Calculated properties

Sr2TiNbO6 (P4/mmm), +1.5% biaxial strain in the (001) plane by GGA-PBEsol -> out-of-plane strain normal to (001) -0.774 %
tetragonal BaSrZr$_{2}$O$_{6}$ (barium strontium zirconium oxide) (P4/mmm), -0.75% biaxial strain parallel to (001) by GGA-PBE -> out-of-plane strain normal to (001) 0.390 %